Compound; Symmetry; System; Theory; Remark; Result
Mg2Co2Pb; P4/mbm; -; TASK; -; "density of states within about 0.2 eV of the Fermi level 0.717 states/eV per atom; spin polarisation near the Fermi level -52.85 %; largest spin moment on one atom 1.484 μB"
W3MoSi8; Cmmm; -; PBEsol; -; density of states within about 0.4 eV of the Fermi level 0.128 states/eV per atom
InMgSbSn; P4mm; constrained to the MgInSnBi lattice; BLYP; -; mean Fermi velocity 8.115 10⁵ m/s
CoFePt2; Imm2; -; LDA; -; magnetic moment 1.32 μB/atom
CuSnSb2; I-42d; +1.5% biaxial strain in the (001) plane; PBEsol; -; volume 29.2 Å³/atom
HfS4Sn; P-3m1; constrained to the HfTiS4 lattice; HISS+SOC; -; computed band gap 1.88 eV
MoO4Sr; I4_1/amd; -; AM05; -; computed smallest direct gap 4.077 eV
Co2CuSn2; Pmma; under biaxial strain of +1.6% in the (100) plane, other dimensions fixed; PET-OMat-S (machine-learned potential); -; "energy relative to the unstrained cell 7.215 meV/atom; mean in-plane stress, positive in tension 4.446 GPa"
GaU; P-6m2; -; LDA; doubtful; largest spin moment on one atom 0.000 μB
CoNi4Pd2; Imm2; -; HSE12s; -; magnetic moment 0.92 μB/atom
BaHfS4Sr; Cmcm; -; SevenNet-0 (machine-learned potential); -; volume 27.1 Å³/atom
Ca2O4V; I4/mmm; -; HSE06; -; formation energy -2.91 eV/atom